formula & space group & case & theory & remark & result & expt. \\
\hline
rhombohedral ordered ZnS$_{0.2}$Se$_{0.8}$ & R3m, #160 & +1% (0001) biaxial strain, out-of-plane dimension fixed & Stillinger-Weber (force field) & - & energy difference ΔE with respect to the unstrained lattice 2.143 meV atom⁻¹; average in-plane stress (σ$_{xx}$ + σ$_{yy}$)/2 (tensile > 0) 1.522 GPa & - \\
trigonal Cr$_{5}$S$_{8}$ (chromium sulfide) & P-3m1, #164 & external pressure of 2 GPa & GGA-PBE & doubtful & largest atomic spin magnetic moment 2.507 μB & - \\
anatase-type stannic oxide & - & +3% [001] uniaxial strain, lateral dimensions fixed & PBE0@PBE & - & computed band-gap energy 3.9 eV & unstrained SnO2 (rutile, P42/mnm): band gap 3.7 eV \\
4H diamond (carbon) & P6$_{3}$/mmc, #194 & - & LDA & - & shear modulus (VRH average) 553.1 GPa; isotropic Young's modulus in the Voigt–Reuss–Hill (VRH) scheme 1187 GPa; single-crystal elastic constant C11 1242 GPa; single-crystal elastic constant C12 107.3 GPa; single-crystal elastic constant C13 37.83 GPa & C (diamond, Fd-3m): shear modulus 535 GPa, Young's modulus 1100 GPa \\